Simulation summary

a-HfO2 (6.7 F/nm²), surface Hf atom (bonded to 3 O and 3 F, and to O of the adsorbate; 2.7 Å below the adsorbate-free surface's top heavy atom) beside intact adsorbed acetic acid, coverage 0.84 per nm²; PBEsol ΔSCF on r2SCAN+rVV10 geometries (remark: its lab check passed, but had no case like this; one small patch, and a learned potential made the glass; the surface is metastable, as it has a lower form; its calibration, in a metal, may not carry over; at best metastable, as a reacted form is lower; a bond of the surface opens; less sure for a transition metal in a compound); binding energy E_b of the hafnium 4f7/2 level with respect to the vacuum level of the surface without adsorbates (calibrated to one measured line) 22.18 eV